Simulation summary

Q: What does r2SCAN ΔSCF on HSE06 geometries give for a Si atom (bonded to 4 Si at 2.32 to 2.37 Å; 3.2 Å from the defect's centre; 7.9 Å into the Si from the other interface) at interstitial H (charge +1; 8.3 Å into the Si from the interface) in a stack of Si3N4 on Si(001) (remark: atoms' shifts narrowly missed their lab check; one small model of the interface; the frozen core made Si's shifts 12% too large in test molecules)?
A: The Si 2p core-level shift relative to the same atom in the defect-free structure is 0.42 eV.

Task: estimate the PBEsol ΔSCF on HSE06 geometries result for a Si atom (bonded to 1 H at 1.47 Å and 3 O at 1.62 to 1.63 Å; bonded to the added H; 2.6 Å into the amorphous SiO2 from the interface) at interstitial H (charge -1; 3.8 Å into the amorphous SiO2 from the interface) in a stack of amorphous Al2O3 on an amorphous SiO2 substrate (remark: atoms' shifts narrowly missed their lab check; one small model of the interface; atoms move off their sites; the frozen core made Si's shifts 12% too large in test molecules).
Answer: Si 2p chemical shift from the average binding energy in the bulk-like region of the amorphous SiO2 in the absence of the defect -1.24 eV, Si 2p initial-state shift with respect to the average binding energy in the interior of the amorphous SiO2 without the defect -1.14 eV and final-state contribution to the Si 2p core-level shift relative to the mean line inside defect-free amorphous SiO2 -0.10 eV

Task: estimate the HSE06 ΔSCF result for a Si atom (bonded to 3 C at 1.90 to 1.91 Å and 1 Si at 2.59 Å; 2.8 Å from the defect's centre; 0.5 Å into the 4H-SiC from the interface at the Si face (0001) of 4H-SiC) at an O vacancy with added 2 H (charge +2; 1.2 Å into the amorphous SiO2 from the interface at the Si face (0001) of 4H-SiC) in a stack of 4H-SiC slab with SiO2-covered polar surfaces (remark: atoms' shifts narrowly missed their lab check; one small model of the interface; the passivant doesn't stay bonded at the defect; the frozen core made Si's shifts 12% too large in test molecules).
Answer: Si 2p BE shift (reference: mean peak position inside defect-free 4H-SiC) 1.27 eV

Q: What does HSE06 ΔSCF on r2SCAN geometries give for the (Al_Si + C_i) complex in 4H-carborundum (4H polytype, charge +1, on the Si site with 4 C at 1.89 to 1.90 Å and the C site with 4 Si at 1.89 Å, atom: Si with 4 C at 1.84 to 1.88 Å, 2.6 Å from the defect) (remark: such values missed their lab check; the frozen core may make Si's shifts 10 to 20% too large)?
A: The Si 2p core-level shift relative to the same site in the perfect crystal is 0.90 eV and the ΔE_B(Si 2p) relative to the perfect-crystal Si site average is 0.92 eV.

Q: What does HSE06 ΔSCF give for a Si atom (bonded to 2 Si at 2.34 to 2.36 Å and 1 Ge at 2.49 Å; 2.1 Å from the defect's centre; 7.8 Å into the Si0.75Ge0.25 from the interface) at a Si vacancy (charge -1; spin moment 1 μB; 8.9 Å into the Si0.75Ge0.25 from the interface) in a stack of film of SiO2 on (001) Si0.75Ge0.25 fully strained to Si (remark: atoms' shifts narrowly missed their lab check; one small model of the interface; the alloy is an ordered stand-in; the mean of any spin-split line; the frozen core made Si's shifts 12% too large in test molecules)?
A: The Si 2p core-level shift relative to the same atom in the defect-free structure is -0.61 eV.

Task: estimate the PBEsol ΔSCF on r2SCAN geometries result for a Si atom (bonded to 2 O at 1.63 to 1.70 Å and 2 N at 1.64 to 1.76 Å; bonded to the added N; 2.1 Å into the amorphous SiO2 from the electrode's outer plane) at N on O's site (1.9 Å into the amorphous SiO2 from the electrode's outer plane) in a stack of amorphous SiO2 capacitor with TiN(001) electrodes and 1.7 excess O atoms per nm² (remark: atoms' shifts narrowly missed their lab check; one small model of the interface; the frozen core made Si's shifts 12% too large in test molecules).
Answer: Si 2p core-level shift relative to the same atom in the defect-free structure -0.95 eV, Si 2p core-level shift in the initial-state approximation, with respect to the same atom in the absence of the defect -0.81 eV and final-state component of the Si 2p CLS vs. the same atom in the defect-free cell -0.14 eV

Task: estimate the HSE06 ΔSCF result for a Si atom (bonded to 3 Si at 2.36 Å and 1 Ge at 2.40 Å; 4.1 Å from the defect's centre; 7.6 Å into the Si0.75Ge0.25 from the interface) at interstitial H (charge +1; 8.2 Å into the Si0.75Ge0.25 from the interface) in a stack of fully strained Si on Si0.75Ge0.25(001) (remark: atoms' shifts narrowly missed their lab check; one small model of the interface; the frozen core made Si's shifts 12% too large in test molecules).
Answer: Si 2p core-level shift relative to the mean binding energy inside defect-free Si0.75Ge0.25 0.29 eV

Q: What does r2SCAN ΔSCF on HSE06 geometries give for a Si atom (bonded to 1 H at 1.51 Å, 1 O at 1.67 Å and 2 Si at 2.35 to 2.37 Å; bonded to the added H; 0.5 Å into the Si from the interface) at an O vacancy with added 2 H (charge 0; 0.2 Å into the Si from the interface) in a stack of Al2O3-covered Si(001) (remark: atoms' shifts narrowly missed their lab check; one small model of the interface; includes a wider rearrangement of the stack; the frozen core made Si's shifts 12% too large in test molecules)?
A: The Si 2p core-level shift relative to the same atom in the defect-free structure is -1.18 eV.

Q: What does r2SCAN ΔSCF on HSE06 geometries give for a Si atom (bonded to 4 Si at 2.36 to 2.39 Å; 5.6 Å from the defect's centre; 1.8 Å into the Si from the Si/SiO2 interface at the channel's upper face) at interstitial H (charge -1; 1.4 Å into the amorphous SiO2 from the Si/SiO2 interface at the channel's upper face) in a stack of (001) silicon with HfO2 over an interlayer of SiO2 (remark: atoms' shifts narrowly missed their lab check; one small model of the interface; the frozen core made Si's shifts 12% too large in test molecules)?
A: The Si 2p core-level shift relative to the same atom in the defect-free structure is -0.28 eV.

Q: What does r2SCAN ΔSCF on HSE06 geometries give for a Si atom (bonded to 3 O at 1.63 to 1.65 Å and 1 Si at 2.43 Å; 1.4 Å from the defect's centre; 4.5 Å into the amorphous SiO2 from the interface) at an O vacancy (charge 0; 5.2 Å into the amorphous SiO2 from the interface) in a stack of SiO2-on-Si3N4 structure (remark: atoms' shifts narrowly missed their lab check; one small model of the interface; the frozen core made Si's shifts 12% too large in test molecules; includes this model's interface dipole)?
A: The Si 2p chemical shift from the average binding energy in the bulk-like region of the amorphous Si3N4 in the absence of the defect is 0.89 eV.

Q: What does PBEsol ΔSCF on HSE06 geometries give for a Si atom (bonded to 2 O at 1.63 Å, 1 N at 1.71 Å and 1 S at 2.10 Å; bonded to the added S; 2.7 Å into the amorphous Si4O5N2 from the interface) at an N dangling bond (backed by two Si) with S in place of the N (charge 0; 4.0 Å into the amorphous Si4O5N2 from the interface) in a stack of Si4O5N2-covered Si(001) (remark: atoms' shifts narrowly missed their lab check; one small model of the interface; the frozen core made Si's shifts 12% too large in test molecules; includes this model's interface dipole)?
A: The Si 2p core-level shift relative to the mean binding energy inside defect-free Si is 2.77 eV, the Si 2p initial-state shift with respect to the average binding energy in the interior of the silicon without the defect is 1.25 eV and the core-hole relaxation contribution to the Si 2p photoelectron binding-energy shift, with zero at the mean line inside the defect-free silicon is 1.52 eV.

Q: What does PBEsol ΔSCF on HSE06 geometries give for a Si atom (bonded to 1 H at 1.52 Å, 1 O at 1.65 Å and 2 Si at 2.33 to 2.34 Å; bonded to the added H; 1.3 Å into the Si from the interface) at a regular Si-Si bond with added H and OH (charge 0; 1.0 Å into the Si from the interface) in a stack of (001) silicon with a nitrided SiO2 dielectric (remark: atoms' shifts narrowly missed their lab check; one small model of the interface; the frozen core made Si's shifts 12% too large in test molecules)?
A: The Si 2p core-level shift relative to the same atom in the defect-free structure is 0.08 eV, the Si 2p core-level shift in the initial-state approximation, with respect to the same atom in the absence of the defect is -0.11 eV and the final-state component of the Si 2p CLS vs. the same atom in the defect-free cell is 0.19 eV.

Task: estimate the HSE06 ΔSCF result for a Si atom (bonded to 4 O at 1.57 to 1.78 Å; 1.9 Å from the defect's centre; 5.1 Å into the amorphous SiO2 from the interface) at an O vacancy (charge +2; 5.7 Å into the amorphous SiO2 from the interface) in a stack of a-SiO2 on a-InGaZnO4 (model 2) (remark: atoms' shifts narrowly missed their lab check; one small model of the interface; atoms move off their sites; the frozen core made Si's shifts 12% too large in test molecules).
Answer: Si 2p core-level shift relative to the same atom in the defect-free structure 2.31 eV

Task: estimate the PBEsol ΔSCF on HSE06 geometries result for a Si atom (bonded to 2 Si at 2.40 to 2.44 Å and 1 Ge at 2.46 Å; 0.0 Å from the defect's centre; 0.2 Å into the Si0.5Ge0.5 from the Si0.5Ge0.5/SiO2 interface at the channel's upper face) at a Si dangling bond (backed by two Si and one Ge) (charge -1; 0.2 Å into the Si0.5Ge0.5 from the Si0.5Ge0.5/SiO2 interface at the channel's upper face) in a stack of HfO2/SiO2/strained-Si0.5Ge0.5(001) stack (Si in-plane lattice parameter) (remark: atoms' shifts narrowly missed their lab check; one small model of the interface; the alloy is an ordered stand-in; the frozen core made Si's shifts 12% too large in test molecules).
Answer: Si 2p core-level shift relative to the same atom in the defect-free structure -1.13 eV, Si 2p core-level shift in the initial-state approximation, with respect to the same atom in the absence of the defect -0.94 eV and final-state component of the Si 2p CLS vs. the same atom in the defect-free cell -0.19 eV

Q: What does r2SCAN ΔSCF on HSE06 geometries give for a Si atom (bonded to 1 F at 1.60 Å, 1 O at 1.65 Å, 1 Si at 2.31 Å and 1 Ge at 2.33 Å; bonded to the added F; 0.7 Å into the Si0.75Ge0.25 from the Si0.75Ge0.25/SiO2 interface at the channel's upper face) at a Si dangling bond (backed by one Ge, one O and one Si) with added F (charge 0; 0.2 Å into the Si0.75Ge0.25 from the Si0.75Ge0.25/SiO2 interface at the channel's upper face) in a stack of HfO2/SiO2/strained-Si0.75Ge0.25(001) stack (Si in-plane lattice parameter) (remark: atoms' shifts narrowly missed their lab check; one small model of the interface; the alloy is an ordered stand-in; the frozen core made Si's shifts 12% too large in test molecules)?
A: The Si 2p core-level shift relative to the mean binding energy inside defect-free Si0.75Ge0.25 is 1.92 eV.

Q: What does HSE06 ΔSCF give for a Si atom (bonded to 1 H at 1.47 Å, 2 O at 1.62 to 1.76 Å and 1 Si at 2.31 Å; bonded to the added H; 0.2 Å into the Si0.5Ge0.5 from the interface) at interstitial H (charge +1; 0.4 Å into the amorphous SiO2 from the interface) in a stack of SiO2 on Si0.5Ge0.5(001) strained to Si (remark: atoms' shifts narrowly missed their lab check; one small model of the interface; the alloy is an ordered stand-in; includes a wider rearrangement of the stack; the frozen core made Si's shifts 12% too large in test molecules)?
A: The Si 2p core-level shift relative to the mean binding energy inside defect-free Si0.5Ge0.5 is 2.76 eV.